DFT results

clean Ru(0001) surface, reaction CoCp2 → C10H9Co* + H* (by C-H scission; CoCp2 = bis(cyclopentadienyl)cobalt) at a full inhibitor layer of acetic acid (bound by AcOH → C2H3O2* + ½ H2; 7.6 per nm²), less one molecule per cell,, at a gas pressure of 10 Pa, in a 1.57 nm² simulation cell by transition-state theory on rev-vdW-DF2//r2SCAN+rVV10 (remark: not checked against measurements; assumes that the H is carried off; with estimated vibrations) -> log10 of the net rate per site in s⁻¹ at 150 °C, ignoring competing reactions -22.2, log10 of the net rate per site in s⁻¹ at 250 °C, ignoring competing reactions -18.2, log10 of the net rate per site in s⁻¹ at 350 °C, ignoring competing reactions -15.2
model native oxide of W: a-WO3, 4.1 OH nm⁻², H2 adsorbed on a full inhibitor layer of ethanol (bound by EtOH + OH* → C2H5O* + H2O; 3.4 per nm²), at a gas pressure of 10 Pa, in a 1.46 nm² simulation cell by transition-state theory on HSE06-D3(BJ)//r2SCAN+rVV10 (remark: r2SCAN+rVV10 missed its lab check on layers' densities and losses; one patch of a glass that a learned potential made) -> log10 of the equilibrium fractional coverage of the molecular (non-dissociated) precursor state at 250 °C, ignoring its reactions -7.2
bare TiN(100), reaction Mo(CO)6 → Mo(CO)5* + CO* at a full inhibitor layer of hexanethiol (bound by HexSH → C6H13S* + ½ H2; 5.6 per nm²), 1.78 nm² cell, gas at 10 Pa by transition-state theory on r2SCAN+rVV10 (remark: not checked against measurements; from a constrained structure, not a true saddle; its electronic state is in doubt; with estimated vibrations) -> log₁₀ of the Arrhenius prefactor for the surface reaction starting from the adsorbed state, in s⁻¹, at 250 °C 10.6, common logarithm of the forward reaction rate coefficient (per second, from the adsorbed state) at 250 °C -70.3
amorphous HfO2 surface bearing 6.7 OH groups per nm², reaction O-H* + HfCp(NMe2)3 → O-Hf(C5H5)(NMe2)2* + HNMe2 (HfCp(NMe2)3 = (cyclopentadienyl)tris(dimethylamido)hafnium) at a full inhibitor layer of acetic acid (bound by AcOH + OH* → C2H3O2* + H2O; 6.7 per nm²), less one molecule per cell,, at a gas pressure of 10 Pa, in a 1.19 nm² simulation cell by transition-state theory on optB88-vdW//r2SCAN+rVV10 (remark: not checked against measurements; a surface atom is drawn up, over an unknown barrier; from a constrained structure, not a true saddle; one patch of a glass that a learned potential made; other bonds change too; the inhibitors move aside, over an unknown barrier; the top may be a constrained point on the way into the layer; with estimated vibrations) -> decadic logarithm of the reverse reaction rate constant, k in s⁻¹, at 250 °C -4.5
model native oxide of Mo: a-MoO3, 4.1 OH nm⁻², reaction MoCl5 → MoCl4* + Cl* at a full inhibitor layer of (dimethylamino)trimethylsilane (bound by SiMe3(NMe2) + H* → SiC3H9* + C2H7N; 2.7 per nm²), at a gas pressure of 10 Pa, in a 1.46 nm² simulation cell by transition-state theory on HSE06-D3(BJ)//r2SCAN+rVV10 (remark: not checked against measurements; from a constrained structure, not a true saddle; its electronic state is in doubt; may be too low, as electrons probably enter the slab's coarsely sampled conduction band; one patch of a glass that a learned potential made; with estimated vibrations) -> common logarithm of the forward reaction rate coefficient (per second, from the adsorbed state) at 400 °C 8.5
amorphous Al2O3 surface bearing 7.2 OH groups per nm², GaCl3 adsorbed on a full inhibitor layer of aniline (bound by aniline + OH* → C6H6N* + H2O; 4.5 per nm²), less one molecule per cell,, 1.11 nm² supercell by transition-state theory on optB88-vdW//r2SCAN+rVV10 (remark: not checked against measurements; it binds more strongly between the inhibitors; one patch of a glass that a learned potential made; rates may be too high at low temperature; the slab has a lower form; with estimated vibrations) -> molecular desorption activation energy from the local Arrhenius slope at 250 °C 1.27 eV, log10 of the rate constant for non-dissociative desorption in s⁻¹ at 150 °C 3.3, log10 of the rate constant for non-dissociative desorption in s⁻¹ at 250 °C 6.3, log10 of the rate constant for non-dissociative desorption in s⁻¹ at 350 °C 8.2
amorphous TiO2 with 4.1 OH per nm², carrying the product of O-H* + Mo(PhEt)2 → O-Mo(PhEt)(PhEt·H)*, reaction Mo(PhEt)(PhEt·H)* + H2 → Mo(PhEt·H)(H2)* + PhEt (with the co-reactant's H-H bond parted), 1.46 nm² cell, gas at 10 Pa by transition-state theory on rev-vdW-DF2//r2SCAN+rVV10 (remark: not checked against measurements; a higher saddle may lie on the way; a lower path may exist; an unconfirmed saddle; from a constrained structure, not a true saddle; its electronic state is in doubt; one patch of a glass that a learned potential made; the precursor's own reaction is doubtful) -> common logarithm of the forward reaction rate coefficient (per second, from the adsorbed state) at 250 °C -2.2
O-precovered Mo(110) (θ = 0.5 ML, threefold hollows, 2×1 structure), reaction Ru(tmm)(CO)3 → Ru(tmm)(CO)2* + CO* (Ru(tmm)(CO)3 = tricarbonyl(trimethylenemethane)ruthenium) at a full inhibitor layer of (dimethylamino)trimethylsilane (bound by SiMe3(NMe2) → SiC3H9* + C2H6N*; 1.1 per nm²), less one molecule per cell,, 1.82 nm² supercell by rev-vdW-DF2//r2SCAN+rVV10 (remark: not checked against measurements) -> TS energy relative to separated reactants -0.57 eV, shift of the transition-state energy by the inhibitor, inhibited less uninhibited surface, each at its best site -0.35 eV, energy of the adsorbed products relative to the separated reactants -0.91 eV
wz-CoO(0001) with 5.7 bridging OH nm⁻², as a model of the native oxide on cobalt, reaction O-H* + Ru(EtCp)2 → O-Ru(EtCp)* + EtCpH (Ru(EtCp)2 = bis(ethylcyclopentadienyl)ruthenium) at a full inhibitor layer of 3-hexyne (bound by hexyne + H* → C6H11*; 2.8 per nm²), at a gas pressure of 10 Pa, in a 1.40 nm² simulation cell by transition-state theory on r2SCAN+rVV10 (remark: not checked against measurements; from a constrained structure, not a true saddle; with estimated vibrations) -> log₁₀ of the Arrhenius prefactor for the surface reaction starting from the adsorbed state, in s⁻¹, at 250 °C 13.3, common logarithm of the forward reaction rate coefficient (per second, from the adsorbed state) at 250 °C -57.1
amorphous InGaZnO4 with 6.9 OH per nm², reaction Hf(NEtMe)4 → Hf(NEtMe)3* + NEtMe* (Hf(NEtMe)4 = tetrakis(ethylmethylamido)hafnium), 2.33 nm² cell by r2SCAN+rVV10 (remark: not checked against measurements; one patch of a glass that a learned potential made; the slab has a lower form) -> energy of the adsorbed products relative to the separated reactants -1.80 eV
bare W(110), tetrakis(dimethylamido)hafnium adsorbed on a full inhibitor layer of (3-aminopropyl)triethoxysilane (bound by APTES → SiC7H18NO2* + C2H5O*; 1.3 per nm²), 1.48 nm² cell by r2SCAN+rVV10 (remark: the reference layer relaxed to a lower form) -> shortest H···H distance between the molecule and an inhibitor 2.20 Å, vertical distance of the precursor's Hf above the undisturbed layer's highest heavy atom 2.2 Å, sum of the Bader net atomic charges over the adsorbed molecule 0.01 e
amorphous SiO2 surface bearing 4.1 OH groups per nm², reaction O-H* + Ru(EtCp)2 → O-Ru(EtCp)* + EtCpH (Ru(EtCp)2 = bis(ethylcyclopentadienyl)ruthenium) at a full inhibitor layer of butanoic acid (bound by nPrCOOH + OH* → C4H7O2* + H2O; 3.4 per nm²), less one molecule per cell,, at a gas pressure of 10 Pa, in a 1.45 nm² simulation cell by transition-state theory on optB88-vdW//r2SCAN+rVV10 (remark: not checked against measurements; one patch of a glass that a learned potential made; the separated products may be too high; the slab has a lower form; with estimated vibrations) -> log10 of the desorption rate constant of the gaseous product in s⁻¹ at 250 °C 8.5
OH/NH-covered β-Si3N4(0001), with 6.0 OH nm⁻² and 6.0 NH nm⁻², reaction O-[C4H12NSi]* + MoCl5 → O-MoCl4* + [C4H12NSi]Cl at a full inhibitor layer of bis(dimethylamino)dimethylsilane (bound by SiMe2(NMe2)2 + H* → SiC4H12N* + C2H7N; 2.0 per nm²), 1.50 nm² supercell by optB88-vdW//r2SCAN+rVV10 (remark: not checked against measurements; the slab has a lower form) -> energy of the adsorbed products relative to the separated reactants 0.12 eV
Si(100)-(2×1), with one NH2 and one H on each dimer, and every NH2 on the same side of the row, reaction N-H* + RuCp2 → N-Ru(C5H5)* + CpH (RuCp2 = bis(cyclopentadienyl)ruthenium), 1.18 nm² cell, gas at 10 Pa by transition-state theory on r2SCAN+rVV10 (remark: this method missed its lab check on sticking probabilities; a higher saddle may lie on the way; an upper limit; with estimated vibrations) -> log10 of the net rate per site in s⁻¹ at 150 °C, ignoring competing reactions -18.1, log10 of the net rate per site in s⁻¹ at 250 °C, ignoring competing reactions -14.5, log10 of the net rate per site in s⁻¹ at 350 °C, ignoring competing reactions -12.0, log10 of the net rate per site in s⁻¹ at 450 °C, ignoring competing reactions -10.2
clean Cu(111) surface, reaction Ru(acac)2(CO)2 → C12H13O6Ru* + H* (by C-H scission; Ru(acac)2(CO)2 = bis(acetylacetonato)dicarbonylruthenium), 1.48 nm² supercell by r2SCAN+rVV10 -> Bader charge of the reacting Cu atom at the transition state 0.14 e, Bader charge of the reacting C atom at the transition state -0.12 e, Bader charge of the reacting H atom at the transition state -0.10 e
hydroxylated monoclinic ZrO2(-111), with 4.5 bridging OH per nm², reaction MoCl5 → MoCl4* + Cl* at a full inhibitor layer of ethanol (bound by EtOH + OH* → C2H5O* + H2O; 4.5 per nm²), 1.33 nm² cell, gas at 10 Pa by transition-state theory on r2SCAN+rVV10 (remark: not checked against measurements; from a constrained structure, not a true saddle; in the adsorbed product the ligand only bridges to the surface; no saddle was found; the product can fall back, so it assumes a further step that takes 1 s; with estimated vibrations) -> log10 of the net rate per site in s⁻¹ at 250 °C, ignoring competing reactions -3.5, log10 of the net rate per site in s⁻¹ at 400 °C, ignoring competing reactions -5.8, log10 of the net rate per site in s⁻¹ at 550 °C, ignoring competing reactions -7.3